FrScSe2 [P63/mmc] by vdW-DF2 (remark: doubtful: it includes the strain energy of another functional's geometry) -> formation enthalpy -1.56 eV atom⁻¹
Mo2CoB2 [Immm] by r2SCAN+rVV10 -> cell volume per atom 10.1 Å3/atom
Pd2Ge [P31m], In_Ge (site 1 of 2), 1/9 substitution by TM (remark: doubtful: it includes the strain energy of another functional's geometry) -> substitution energy E_sub 1.24 eV
Pd7InGe2 [I4/mmm], (100) surface, 4.0 Å film by DFT-HSE06 -> work function φ 4.67 eV
LaCoPdSb2 [P4/nmm], (110) surface, film 6.8 angstroms in thickness by PBEsol+DMFT -> largest long-lived d-shell local moment in the paramagnetic state 0.505 Bohr magnetons, max. d-shell μ_inst 1.483 Bohr magnetons, quasiparticle mass enhancement 1.407
LaNi2GeSb [P4/nmm], (110) surface, film 8.6 angstroms in thickness by DFT-HSE06 -> density of states within about 0.2 eV of the Fermi energy 0.472 states/eV per atom
Sc3In2GaN6 [P-3m1], P_N (next to 3 Ga and 3 In), 1/18 substitution by DFT-HSE06 -> substitution energy E_sub 0.89 eV
CaMg4Ag2 [P42/mnm], neutral Ca vacancy, 28-atom cell by DFT-HSE06 -> density of states within about 0.4 eV of the Fermi energy 0.317 states/eV per atom